Calculated properties

WMoAsP in Pmm2, no. 25 (uniaxial strain ε = +1.5% along [010]) was studied in GGA-PBE, where its cell parameter a equals 3.271 Å, its b lattice parameter equals 13.38 Å, its cell parameter along the c axis equals 5.676 Å, its ρ_calc equals 10.31 g/cm3, its average nearest-neighbour interatomic distance equals 2.505 Å and its shortest W nearest-neighbour distance equals 2.465 Å.

Within r²SCAN, K2GeBr6 in P4/mnc is found to have a calculated E_g of 1.30 eV.